DFT results

Task: estimate the r²SCAN+rVV10 result for a free-standing (-101) film of 8 cation layers cut from monoclinic (P21/c) ZrO2 (with 2 H2O taken up on each face per 35 Å² cell) (remark: not checked against measurements).
Answer: mean cation Bader charge QB in cation layer 1 from the surface, averaged over the upper and lower faces 2.67 e, mean cation Bader charge QB in cation layer 2 from the surface, averaged over the upper and lower faces 2.67 e, mean cation Bader charge QB in cation layer 3 from the surface, averaged over the upper and lower faces 2.67 e and mean cation Bader charge QB in cation layer 4 from the surface, averaged over the upper and lower faces 2.67 e

Task: estimate the r²SCAN+rVV10 result for a free-standing (010) film of 6 cation layers cut from antipolar orthorhombic (Pbca) HfO2 (indexed on a 10.0 × 5.2 × 5.0 Å cell, at +1.5% biaxial strain, bare) (remark: not checked against measurements).
Answer: mean cation Bader charge QB in cation layer 1 from the surface, averaged over the upper and lower faces 2.57 e, mean cation Bader charge QB in cation layer 2 from the surface, averaged over the upper and lower faces 2.64 e and mean cation Bader charge QB in cation layer 3 from the surface, averaged over the upper and lower faces 2.66 e

Task: estimate the r²SCAN+rVV10 result for a substrate-free Hf0.5Zr0.5O2 film with a thickness of 6 cation layers, cut parallel to the (001) plane of the polar Pca21 crystal (polar axis c, Hf and Zr in alternate planes, with 1 × (O replaced by N on the positive face and H⁺ added on the negative face) per 26 Å² cell) (remark: not checked against measurements).
Answer: average Bader charge on the cations of cation plane 1, counting from the surface with positive polarization charge 2.54 e, average Bader charge on the cations of cation plane 2, counting from the surface with positive polarization charge 2.60 e, average Bader charge on the cations of cation plane 3, counting from the surface with positive polarization charge 2.67 e, average Bader charge on the cations of cation plane 4, counting from the surface with positive polarization charge 2.67 e, average Bader charge on the cations of cation plane 5, counting from the surface with positive polarization charge 2.67 e and average Bader charge on the cations of cation plane 6, counting from the surface with positive polarization charge 2.62 e